At the r²SCAN level, rhombohedral LiTaSe₂ (space group R3m, rhombohedral) shows a computed least direct gap of 1.61 eV.

According to r²SCAN, BaTiTeO6 (space group P312) has a computed least direct gap of 2.96 eV.